Simulation summary

Formula  Space group  Method  Result  measured
BiPO4  I41/a  r2SCAN+rVV10  crystal density 7.23 g/cm3; decomposition energy (negative if stable) 37 meV/atom; crystal binding energy relative to isolated atoms 5.03 eV/atom  BiPO4 (P21/m): density = 6.323 g/cm³
Nb2Rb3O6  I4/mmm, tetragonal  r2SCAN meta-GGA  crystal density 4.75 g/cm3; decomposition energy (negative if stable) 87 meV/atom; crystal binding energy relative to isolated atoms 5.36 eV/atom; electronic density of states at the Fermi level N(EF) 0.20 per eV per atom  -
AlTcW2Si5  P4/nmm, tetragonal  r2SCAN meta-GGA  crystal density 8.71 g/cm3; decomposition energy (negative if stable) 3 meV/atom; crystal binding energy relative to isolated atoms 5.89 eV/atom; electronic density of states at the Fermi level N(EF) 0.06 per eV per atom  -
LiMg2Pd2Sb2  P-4m2  r2SCAN meta-GGA  crystal density 6.49 g/cm3; decomposition energy (negative if stable) 14 meV/atom; crystal binding energy relative to isolated atoms 3.29 eV/atom; electronic density of states at the Fermi level N(EF) 0.23 per eV per atom  -
cubic perovskite AuCsBr3  -  r2SCAN+rVV10  crystal density 6.13 g/cm3; decomposition energy (negative if stable) 33 meV/atom; crystal binding energy relative to isolated atoms 2.80 eV/atom; electronic density of states at the Fermi level N(EF) 0.18 per eV per atom  -
TaKRb2OS3  Cm, monoclinic  DFT-LDA  crystal density 4.01 g/cm3  -
ReVSi4  Cmmm, orthorhombic  r2SCAN meta-GGA  crystal density 7.64 g/cm3; decomposition energy (negative if stable) -11 meV/atom; crystal binding energy relative to isolated atoms 5.58 eV/atom; electronic density of states at the Fermi level N(EF) 0.10 per eV per atom  -
CuCl  I4/m, tetragonal  r2SCAN meta-GGA  crystal density 3.57 g/cm3; decomposition energy (negative if stable) 88 meV/atom; crystal binding energy relative to isolated atoms 3.11 eV/atom  CuCl (F-43m): cohesive energy = 143 kcal/mol; CuCl (phase not stated): density = 4.14 g/cm³ (cubic crystals)
Ga2BeThSi  I4mm, tetragonal  r2SCAN meta-GGA  crystal density 7.77 g/cm3; decomposition energy (negative if stable) 116 meV/atom; crystal binding energy relative to isolated atoms 4.35 eV/atom; electronic density of states at the Fermi level N(EF) 0.58 per eV per atom  -
GaCuPt2  P4/mmm, tetragonal  DFT (PBEsol)  crystal density 15.75 g/cm3; electronic density of states at the Fermi level N(EF) 0.24 per eV per atom  -
Nb2MgSi2  P4/mbm, tetragonal  DFT (PBEsol)  crystal density 5.60 g/cm3; electronic density of states at the Fermi level N(EF) 0.68 per eV per atom  -
VZnLiO4  R3, rhombohedral  r2SCAN meta-GGA  crystal density 3.43 g/cm3; decomposition energy (negative if stable) -20 meV/atom; crystal binding energy relative to isolated atoms 5.05 eV/atom  VZnLiO4 (spinel, Fd-3m): density = 4.34 g/cm³ (high-pressure spinel form, X-ray density)
Sn2Na2O3  Pmn2_1, orthorhombic  r2SCAN meta-GGA  crystal density 4.46 g/cm3; decomposition energy (negative if stable) 107 meV/atom; crystal binding energy relative to isolated atoms 4.00 eV/atom  -
ZrBaCl6  R-3, rhombohedral  r2SCAN+rVV10  crystal density 3.09 g/cm3; crystal binding energy relative to isolated atoms 4.47 eV/atom  ZrBaCl6 (phase not stated): density = 3.15 g/cm³ (298 K)
ZnCdNa2F6  P2_1/c, monoclinic  r2SCAN meta-GGA  crystal density 4.52 g/cm3; decomposition energy (negative if stable) 35 meV/atom; crystal binding energy relative to isolated atoms 3.69 eV/atom  -
Al2CaP2  P6_3/mmc, hexagonal  r2SCAN meta-GGA  crystal density 2.43 g/cm3; decomposition energy (negative if stable) 25 meV/atom; crystal binding energy relative to isolated atoms 4.10 eV/atom  -
ScPd2Be2  I4/mmm  DFT (PBEsol)  crystal density 6.62 g/cm3; electronic density of states at the Fermi level N(EF) 0.40 per eV per atom  -
CaSiN2  Pna2_1, orthorhombic  r2SCAN+rVV10  crystal density 3.25 g/cm3; decomposition energy (negative if stable) 10 meV/atom; crystal binding energy relative to isolated atoms 5.64 eV/atom  -
Ti9Zr5S28  C2/m, monoclinic  r2SCAN+rVV10  crystal density 3.41 g/cm3; decomposition energy (negative if stable) 16 meV/atom; crystal binding energy relative to isolated atoms 5.42 eV/atom  -
AgC2O2  C2/m, monoclinic  r2SCAN+rVV10  crystal density 4.50 g/cm3; decomposition energy (negative if stable) 448 meV/atom; crystal binding energy relative to isolated atoms 5.24 eV/atom  -
ThCdTl2Se4  P2/m, monoclinic  r2SCAN meta-GGA  crystal density 7.47 g/cm3; decomposition energy (negative if stable) 50 meV/atom; crystal binding energy relative to isolated atoms 3.77 eV/atom  -
chalcopyrite FeAgSe2  I-42d, tetragonal  r2SCAN meta-GGA  crystal density 5.56 g/cm3; crystal binding energy relative to isolated atoms 3.47 eV/atom  -
ZnBeSc  Imma, orthorhombic  DFT (PBE)  crystal density 4.43 g/cm3; decomposition energy (negative if stable) 117 meV/atom; crystal binding energy relative to isolated atoms 3.17 eV/atom; electronic density of states at the Fermi level N(EF) 0.75 per eV per atom  -
A15 HgTi3  -  r2SCAN meta-GGA  crystal density 8.28 g/cm3; electronic density of states at the Fermi level N(EF) 0.82 per eV per atom  -